Compound	Symmetry	System	Theory	Remark	Result
tetragonal CdZn2S3	I-4m2, no. 119	+2.25% biaxial strain in the (001) plane	r2SCAN meta-GGA	-	hole mass (harmonic mean over directions) 0.404 m_e; energy relative to the unstrained cell 4.651 meV/atom; mean in-plane stress, positive in tension 1.575 GPa
MgCoMn3O8	P63mc	-	HSE06 hybrid DFT	not the ground state	hole mass (harmonic mean over directions) 3.495 m_e; largest spin moment on one atom 2.746 μB
LiAgSe	Cmme	-	MGGAC	-	hole mass (harmonic mean over directions) 0.547 m_e
rhombohedral Ca3Zn3BiSb2H3	R3, no. 146	-	r2SCAN meta-GGA	-	hole mass (harmonic mean over directions) 0.155 m_e; highest zone-centre vibration of the computed cell 1382 cm⁻¹; energy of mixing from CaZnSbH and CaZnBiH in the P3m1 structure 0.869 meV/atom
tetragonal K2N3Br	P4/mbm, no. 127	-	optB88-vdW	doubtful	hole mass (harmonic mean over directions) 1.820 m_e
rhombohedral ordered Mg0.2Zn0.8S0.8Te0.2	R3m, no. 160	-	r2SCAN meta-GGA	-	hole mass (harmonic mean over directions) 0.330 m_e
monoclinic ordered LaAlTe0.5Se1.5	Pm, no. 6	-	r2SCAN+SOC	-	hole mass (harmonic mean over directions) 0.325 m_e
rhombohedral CuSiBiS	R3m, no. 160	-	TASK	-	hole mass (harmonic mean over directions) 0.217 m_e
tetragonal Al2PBi	I-42d, no. 122	-	r2SCAN+D3(BJ)	-	hole mass (harmonic mean over directions) 0.258 m_e
monoclinic ordered Cd0.4Hg0.4Zn0.2Se	Cm, no. 8	-	r2SCAN meta-GGA	-	hole mass (harmonic mean over directions) 0.118 m_e
rhombohedral LiRhSe2	R-3m, no. 166	-	TM	-	hole mass (harmonic mean over directions) 1.984 m_e
hexagonal LiZnP	P6_3mc, no. 186	-	HLE16	-	hole mass (harmonic mean over directions) 0.326 m_e